Computed values

Ni-for-Si substitution at the Σ5 (310)[001] STGB of fluorite-structured CoSi$_2$ (GB solute coverage = 1.12 atoms nm⁻²) was studied in RPBE (remark: not checked against measurements; a lower structure may exist), where its segregation energy relative to the equivalent site in bulk CoSi$_2$ (negative if bound), most stable site equals -1.33 eV.